PBE+D3(BJ) run on hafnium oxide (No. 164), 2D form, 2 monolayers finished: cleavage energy = 0.35 J m-2
GGA-PBE run on BiRuO3 (R3c) finished: formation energy per atom = -0.89 eV per atom
HSE03 run on In2TeSe, 2D form finished: calculated band gap = 1.89 eV
SevenNet-l3i5 (machine-learned potential) run on hafnium titanate (No. 7), neutral V_Hf, 24-atom simulation cell, with respect to the elemental phases finished: E_form = 15.67 eV
GFN1-xTB (tight binding) run on NbMoSe4 (No. 164), Ta_Nb, x_Ta = 16.7% finished: density of states within about 0.4 eV of the Fermi energy = 0.527 states/eV per atom
GGA-PBE run on (001) distrontium cuprate surface (No. 71), film thickness 6.4 Å finished: vacuum work function = 2.22 eV
GGA-PBEsol run on (001) face-centered cubic ruthenium surface, film thickness 3.8 Å finished: vacuum work function = 4.85 eV; vs observed: Ru (P63/mmc): work function 5.52 eV ((001) face, macroscopic work function)
PET-MAD-S 1.6 (machine-learned potential) run on Na4Ag2SbAs (Amm2) finished: G_Hill = 15.94 GPa, E_Hill = 39.87 GPa, highest phonon frequency at q = 0 for the cell used in the calculation = 223.2 cm⁻¹, mixing energy relative to Na2AgSb and Na2AgAs in the Cmcm structure = 4.075 meV/atom, Poisson's ratio (Voigt–Reuss–Hill average) = 0.251, aggregate compressional wave velocity VP = 3.345 km s⁻¹